Computed values

Task: estimate the HSE06+rVV10 on r2SCAN+rVV10 geometries result for one Sb atom on free-standing pristine monolayer 1T-HfS2 (where it lands, in a periodic sheet of 48 atoms).
Answer: highest filled level relative to the vacuum (on the atom's side) -5.84 eV and lowest empty level relative to the vacuum (on the atom's side) -4.65 eV

Q: What does r2SCAN with HSE06 band edges give for a C-on-N substitution (C_N) in alpha-silicon nitride (2a site, CN = 3 (Si), d_avg = 1.73 Å) (remark: the host's gap may be too narrow; this method missed its lab check)?
A: The transition level above valence band (+1/0) is 1.29 eV, the transition level below conduction band (+1/0) is 4.84 eV, the transition level above valence band (0/-1) is 2.74 eV and the transition level below conduction band (0/-1) is 3.39 eV.

Task: estimate the r2SCAN result for interstitial N at the coincidence interface of Si-terminated CoSi2(111) with N-terminated wurtzite AlN(000-1) (areal solute density 1/1.10 nm⁻², commensurate 9:13 surface cells, θ = 13.9°, ε(AlN) = 0.7%, 0.7%) (remark: not checked against measurements; an idealized interface, with no sites tried inside the AlN; the conductor would break within itself first).
Answer: free-surface segregation energy from an interstitial site in bulk CoSi2 (negative if bound) (solute on the CoSi2 fracture surface) -1.31 eV

Task: estimate the r2SCAN result for an O atom (bonded to 1 In, 2 Ga and 1 Zn; 3.86 Å from the defect) at an O vacancy holding one H (charge +1; as H on metal; the missing O was bonded to 2 Ga and 2 Zn; nearest metals Zn at 1.7 Å, Ga at 1.7 Å, Ga at 2.3 Å, Zn at 2.6 Å and Zn at 3.6 Å) in amorphous InGaZnO4 (remark: not checked against measurements; a learned potential made the glass; without the cell's charged background, about 0.2 eV higher per unit of positive charge; with the core hole its sign may differ).
Answer: initial-state O 1s binding-energy shift (relative to its element's mean in the defect-free film) 0.48 eV and initial-state O 1s binding-energy shift (relative to the same atom without the defect) 0.25 eV

Q: What does PBEsol on r2SCAN geometries give for an additional silver atom in the amorphous Cu50Zr50 matrix (initially placed in the largest voids and relaxed, averaged over sites) (remark: not checked against measurements; a learned potential made the glass; other atoms move most in some hops)?
A: The solution energy at the easiest hop's saddle (against bulk Ag) is 1.45 eV.

Task: estimate the RPBE//rev-vdW-DF2 result for the bond scission of adsorbed AlHF that gives AlH* and F* on ruthenium (0001) (remark: this method puts whole depositions too far uphill).
Answer: reaction energy (each species adsorbed separately) 2.03 eV

Task: estimate the LAK ΔSCF on r2SCAN geometries result for an O atom (neighbours Zn at 1.99 Å (which has 4 O), Zn at 2.03 Å (4 O), Zn at 2.06 Å (3 O), Zn at 2.15 Å (4 O), Zn at 2.41 Å (4 O); 3.36 Å from the defect) at an O vacancy holding one H (charge +1; as H on metal; the missing O was bonded to 4 Zn; nearest metals Zn at 2.0 Å, Zn at 2.1 Å, Zn at 2.2 Å, Zn at 2.6 Å and Zn at 3.6 Å) in non-crystalline In-Zn oxide of metal composition In:Zn = 1:5 (remark: not checked against measurements; a learned potential made the glass; includes a lasting rearrangement of the glass; without the cell's charged background, about 0.2 eV higher per unit of positive charge).
Answer: core-level O 1s binding-energy shift (relative to its element's mean in the defect-free film) 0.15 eV

Q: What does HSE06 (relaxed in HSE06) give for a molecule of O2 occupying an interstice in an amorphous oxide of In and Ga in the atomic ratio 1:1 (site next to a void, relaxing at q = 0 to triplet O2 with no O–metal bonds, Fermi level at the CBM, referenced to gas-phase O2) (remark: a learned potential made the glass; not checked against measurements, and a related check on crystals missed; without dispersion; one site in one model)?
A: The formation energy (charge 0) is 1.26 eV and the formation energy (charge -1) is 0.68 eV.